- HZO (HfZrO<sub>4</sub>) (No. 7), S-on-O substitution (S<sub>O</sub>), polar orthorhombic phase, Hf and Zr in alternate (001) planes, charge +1, spin 1/2, on the O site with 2 Hf and 1 Zr at a mean 2.11 Å, about C1 symmetry, nucleus: Zr with 6 O at 2.03 to 2.35 Å and 1 S at 2.50 Å, 2.5 Å from the atom with the most spin: PBEsol on HSE06 geometries (remark: this charge is never the stable one) ⁹¹Zr nuclear quadrupole coupling constant (NQCC) -35.9 MHz, net unpaired spin inside the atomic Voronoi polyhedron -0.004 electrons
- monoclinic ZrO2 (P21/c), C on O's site next to C on O's site, charge -1, spin 1/2, on the O site with 4 Zr at a mean 2.21 Å and the O site with 3 Zr at a mean 2.09 Å, about C1 symmetry, nucleus: Zr with 6 O at 2.03 to 2.51 Å and 1 C at 2.26 Å, 2.26 Å from the atom with the most spin: HSE06 hybrid DFT (remark: not checked against measurements; this charge is never the stable one) ⁹¹Zr nuclear quadrupole coupling constant (NQCC) 38.5 MHz, asymmetry parameter of the electric-field-gradient (EFG) tensor 0.42
- zirconium silicate (ZrSiO<sub>4</sub>) (No. 141), defect pair of an Y-on-Zr substitution and a H interstitial (Y<sub>Zr</sub>–H<sub>i</sub>), charge -1, spin 1/2, about C1 symmetry, nucleus: Zr with 8 O at 2.16 to 2.35 Å and 1 H at 2.55 Å, with the most spin: HSE06 hybrid DFT (remark: not checked against measurements; this charge is never the stable one) ⁹¹Zr nuclear quadrupole coupling constant (NQCC) -49.0 MHz, asymmetry parameter of the electric-field-gradient (EFG) tensor 0.37
- hafnium oxide (HfO<sub>2</sub>) (No. 29), defect pair of a Zr-on-Hf substitution and an O vacancy defect (Zr<sub>Hf</sub>–Vac<sub>O</sub>), charge -1, spin 1/2, on the O site with 4 Hf at a mean 2.18 Å, about C1 symmetry, nucleus: Zr with 6 O at 2.10 to 2.42 Å, part of the defect and with the most spin: DD-PBE0 on HSE06 geometries (remark: not checked against measurements; the electron may be partly the host's own; the sign means little, as η is near 1) ⁹¹Zr nuclear quadrupole coupling constant (NQCC) 17.7 MHz